Simulation summary

Compound  Symmetry  Case  Theory  Result
nickel oxide Ni₅O₈  #166  -  PBE+U  ρ_calc 4.95 g/cm3
Cs₂HgSiF₆  #225  -  r2SCAN  ρ_calc 4.95 g/cm3; decomposition energy (negative if stable) 72 meV atom⁻¹; crystal binding energy relative to isolated atoms 4.19 eV atom⁻¹
Rb2NiMnCl6  P4/mmm  double counting: following, kelvin: 600  PBEsol+DMFT at 600 K  magnetic-ion contribution to the states at the poorer edge of the DMFT gap (0 if there is no gap or a wide band sets it) 24 %
rubidium barium lutetium fluoride RbBaLuF₆  #174  -  PBEsol  magnetization M 0.00 Bohr magnetons per atom